Calculated properties

## Ta2Si (space group I4/mcm), -3% biaxial strain in the (001) plane
HSE06 hybrid DFT results
lowest optical phonon frequency at Γ (imaginary shown as negative): 65.25 1/cm

## Sr4S3Se (space group Pm-3m, No. 221)
DFT-LDA results
bulk elastic modulus: 56 GPa

## Al3As2Sb (space group I-4m2, No. 119)
DFT (PBEsol) results
remark: without LO-TO splitting
highest optical phonon frequency at Γ: 366 1/cm

## Sr2PtO4 (space group Cmmm, No. 65), lattice fixed to that of Ca2PtO4
B1WC results
calculated minimum vertical band gap: 2.684 eV

## gamma-dinickel orthosilicate
DFT (PBEsol) results
lowest optical phonon frequency at Γ (imaginary shown as negative): 162.8 1/cm

## MgHg3Se2Te2 (space group Cmm2, No. 35)
PET-OMat-S (machine-learned potential) results
remark: without LO-TO splitting
highest optical phonon frequency at Γ: 266 1/cm

## V2Si (space group I4/mcm), on the lattice of Mo2Si
r2SCAN meta-GGA results
density of states N(E) averaged over approximately EF ± 0.2 eV: 1.087 states/eV per atom

## titanium(IV) carbide (space group I4/mmm, No. 139)
HSEsol results
density of states N(E) averaged over approximately EF ± 0.4 eV: 0.100 states/eV per atom
ω_max(Γ) of the simulation cell: 635.5 1/cm